cubic CdS in F-43m, at 1 GPa
functional: LDA+SOC
hole mass (harmonic mean over directions): 0.251 m_e
experiment: CdS (P63mc) at ambient pressure: hole mass 0.8 m_e (density-of-states)

ordered Ge2.5Si0.5N4 in R-3m
functional: WC
hole mass (harmonic mean over directions): 0.760 m_e

InSc2YN4 in P2/m
functional: AM05
hole mass (harmonic mean over directions): 0.397 m_e

GeSi2 in I-4m2, -1% uniaxial strain along [001]
functional: DFT (PBE)
hole mass (harmonic mean over directions): 0.181 m_e

CdHg2Zn5Se8 in Pm, on the lattice of CdHg2Zn5S8
functional: DFT-LDA
hole mass (harmonic mean over directions): 0.191 m_e

delafossite TaAgN2, +2% biaxial strain parallel to (0001), zero out-of-plane strain
functional: mBJ
hole mass (harmonic mean over directions): 0.472 m_e

Sb2Se2Te, two-dimensional structure, under an in-plane biaxial strain of +0.75%
functional: r2SCAN meta-GGA
hole mass (harmonic mean over directions): 0.478 m_e

NbLuO4 in P-4m2
functional: mBJ
remark: doubtful
hole mass (harmonic mean over directions): 2.084 m_e

CdZnSeTe in Pm, -1% biaxial strain in the (001) plane
functional: PBEsol+D3
hole mass (harmonic mean over directions): 0.195 m_e

ordered Zr0.5Hf0.5O2 in Pmmn, lattice parameters set to ZrTiO4 values
functional: r2SCAN meta-GGA
remark: doubtful
hole mass (harmonic mean over directions): 1.129 m_e

brannerite-type Ti2ThO6, ε_[001] = +3%, uniaxial
functional: DFT (PBEsol)
hole mass (harmonic mean over directions): 1.363 m_e
energy relative to the unstrained cell: 7.737 meV/atom
uniaxial stress, positive in tension: 6.331 GPa

ordered MgSn0.5Ge0.5N2 in Pc, +1.5% biaxial strain parallel to (100), zero out-of-plane strain
functional: mBJ
hole mass (harmonic mean over directions): 0.778 m_e

4H-SiC
functional: DFT (PBEsol)
hole mass (harmonic mean over directions): 0.622 m_e
experiment: hole mass 1 m_e (4H, 300 K)

ordered In0.25Al0.75Sb in Amm2
functional: GLLB-SC
hole mass (harmonic mean over directions): 0.155 m_e

ordered GeSn1.5Si0.5N4 in Pm, -1.5% biaxial strain parallel to (100)
functional: DFT (PBE)
remark: doubtful
hole mass (harmonic mean over directions): 1.932 m_e

Pt2CsSe3 in R-3m, -1% biaxial strain parallel to (10-10)
functional: DFT-LDA
hole mass (harmonic mean over directions): 0.943 m_e
energy relative to the unstrained cell: 1.072 meV/atom
mean in-plane stress, positive in tension: -0.602 GPa